First-principles data

| compound | space group | system | functional | remark | result |
|---|---|---|---|---|---|
| Sn2PtS3Se3 | Cm | at 2 GPa | LDA | doubtful: it relaxed to a cell whose proportions differ from the given one's by over 8% | volume 20.7 Å³ per atom |
| Sr$_2$LiO$_2$Br | R$\bar{3}$m, rhombohedral | - | AM05 | doubtful: it includes the strain energy of another functional's geometry | formation energy -2.29 eV per atom |
| Sc$_3$TiIr$_4$ | P4/mmm, tetragonal | - | r²SCAN | - | phonon-limited resistivity at 300 K 13.8 μΩ cm |
| TiW$_4$ | I4/m, tetragonal | - | MACE-MPA-0 (machine-learned potential) | - | elastic constant C44 100.2 GPa; Poisson's ratio (Hill average) 0.324; longitudinal speed of sound in a polycrystal 5.269 km/s; transverse speed of sound in a polycrystal 2.687 km/s; elastic Debye temperature 355.1 K |